Computed values

Formula  Case  Theory  Remark  Transition-state energy relative to the adsorbed reactant [eV]
the reaction H2* → 2 H* on Mo(110) precovered with 2.7 N(CH3)2 per nm²  1.12 nm² cell  optB88-vdW//rev-vdW-DF2  the same calculation in rev-vdW-DF2 missed its lab check on clean surfaces' barriers; an adsorbed state may be short-lived; the top lies below the separated reactants or products  -0.01